DFT results

Hf2YKO6 [I-42m] by PBEsol (remark: doubtful) -> mean distance to the nearest neighbour 2.166 Å, lattice constant c 8.316 Å, mean distance from the Hf site to its 6 nearest neighbours 2.078 Å
V2Se8I [I422], +1.5% uniaxial strain along [110], other dimensions held by PBE -> mean distance to the nearest neighbour 2.485 Å, shortest distance from Se to its first shell of neighbours 2.359 Å, longest distance from Se to its first shell of neighbours 2.641 Å
Ta2NbSi6 [C222], on the lattice of NbV2Si6 by PBE -> mean distance to the nearest neighbour 2.521 Å, mean distance from the Ta site to its 10 nearest neighbours 2.641 Å
Sc2YLuO6 [P4/mmm], on the lattice of LaYSc2O6 by PBEsol -> mean distance to the nearest neighbour 2.162 Å, mean distance from the Lu site to its 12 nearest neighbours 2.817 Å
SnBiSbTe4, sheet, +3% uniaxial strain in its plane, at right angles to a shortest lattice vector by PBE -> mean distance to the nearest neighbour 3.108 Å, height between the outermost atoms 11.10 Å, shortest distance from Bi to its first shell of neighbours 3.078 Å, longest distance from Bi to its first shell of neighbours 3.307 Å, transverse strain in the plane -0.644 %
ordered GaP0.5As0.25Sb0.25 [P-42m], on the lattice of In4P2AsSb by r2SCAN -> mean distance to the nearest neighbour 2.625 Å, mean distance from the Ga site to its 4 nearest neighbours 2.651 Å
Ag3As [Pmm2], +2% biaxial strain in the (001) plane, other dimensions held by r2SCAN -> mean distance to the nearest neighbour 2.912 Å, shortest distance from As to its first shell of neighbours 2.903 Å, longest distance from As to its first shell of neighbours 3.048 Å
Si2CGe [P3m1], +1.6% biaxial strain in the (11-20) plane, other dimensions held by PBE -> mean distance to the nearest neighbour 2.084 Å, shortest distance from C to its first shell of neighbours 1.917 Å, longest distance from C to its first shell of neighbours 2.123 Å
Si3C2Ge [Imm2], +1.6% uniaxial strain along [100], other dimensions held by PBEsol -> mean distance to the nearest neighbour 1.990 Å, shortest distance from C to its first shell of neighbours 1.919 Å, longest distance from C to its first shell of neighbours 1.947 Å
NbVLi2O6 [R3], on the lattice of Li2TaNbO6 by PBEsol -> mean distance to the nearest neighbour 1.856 Å, mean distance from the V site to its 6 nearest neighbours 1.933 Å
ordered Mo0.5W0.5S2 [C2/m], +1% biaxial strain in the (100) plane, other dimensions held by PBE+D3(BJ) -> mean distance to the nearest neighbour 2.408 Å, shortest distance from S to its first shell of neighbours 2.405 Å, longest distance from S to its first shell of neighbours 2.414 Å
HfZrN [Pmn2_1], on the lattice of ZrTiN by PBE -> mean distance to the nearest neighbour 2.162 Å, mean distance from the Hf site to its 3 nearest neighbours 2.167 Å
Sr2SBr2 [Ibam], on the lattice of Sr2SI2 by PBE -> mean distance to the nearest neighbour 3.040 Å, mean distance from the Br site to its 3 nearest neighbours 3.370 Å
ordered Ge0.875Si0.125 [Cmm2], +2% biaxial strain in the (001) plane, other dimensions held by r2SCAN -> mean distance to the nearest neighbour 2.446 Å, shortest distance from Ge to its first shell of neighbours 2.414 Å, longest distance from Ge to its first shell of neighbours 2.518 Å
SnSi2 [P3m1], on the lattice of GeSi2 by PBEsol -> mean distance to the nearest neighbour 2.324 Å, mean distance from the Sn site to its 4 nearest neighbours 2.456 Å
ordered Sc0.75Al0.25N [P3m1], on the lattice of In3AlN4 by PBE -> mean distance to the nearest neighbour 2.072 Å, mean distance from the Sc site to its 4 nearest neighbours 2.147 Å
Ir2Ca2O5 [P4/mmm], on the lattice of Sr2Ir2O5 by PBEsol -> mean distance to the nearest neighbour 2.141 Å, mean distance from the Ca site to its 10 nearest neighbours 2.775 Å
CuPt-ordered InP0.5As0.5, +3% biaxial strain in the (0001) plane, other dimensions held by PBE -> mean distance to the nearest neighbour 2.645 Å, shortest distance from P to its first shell of neighbours 2.606 Å, longest distance from P to its first shell of neighbours 2.669 Å
HFeO2 [Pmn2_1], +2.25% shear strain between [100] and [001] by LDA -> mean distance to the nearest neighbour 1.367 Å, shortest distance from Fe to its first shell of neighbours 1.888 Å, longest distance from Fe to its first shell of neighbours 1.903 Å
Tl3AsS3 [R3m], +6.75% shear strain between [0001] and [11-20] by PBEsol -> mean distance to the nearest neighbour 2.576 Å, shortest distance from S to its first shell of neighbours 2.268 Å, longest distance from S to its first shell of neighbours 2.270 Å
Sr4P2O [I4/mmm], on the lattice of Sr4As2O by PBE -> mean distance to the nearest neighbour 2.762 Å, mean distance from the P site to its 9 nearest neighbours 3.377 Å
Ge2Si5C5 [Cm], at 8 GPa by r2SCAN -> mean distance to the nearest neighbour 1.809 Å
Hf3Sr2BaO9 [P-3m1], on the lattice of BaSr2Ti3O9 by r2SCAN -> mean distance to the nearest neighbour 2.127 Å, mean distance from the Hf site to its 6 nearest neighbours 1.971 Å
NiPdSi4 [R-3m], on the lattice of CoNiSi4 by PBEsol -> mean distance to the nearest neighbour 2.258 Å, mean distance from the Pd site to its 8 nearest neighbours 2.357 Å